DFT results

[SCAN+rVV10] intermetallic MnIr3Al2 (#164): DOS within ~0.2 eV of EF = 0.323 states/eV per atom, spin polarisation near the Fermi level = 68.63 %, highest spin moment of any atom = 3.712 μB
[HSE06] IrGe4 (iridium germanide) (#15), V(Ir)^{×} center, cell size N_atoms = 30 (remark: doubtful: the cells may differ in a second way, such as a distortion that only some of them made, so their differences needn't come from the stated change): DOS within ~0.4 eV of EF = 0.241 states/eV per atom
[PET-OMat-S (machine-learned potential)] intermetallic MgGa2 (#139), (110) slab, 4.3 Å thick layer: E_surf = 0.53 J/m^2
[GGA-PBEsol] MoAlSb (I4mm), (100) surface, 6.9 Å film: DOS within ~0.2 eV of EF = 1.028 states/eV per atom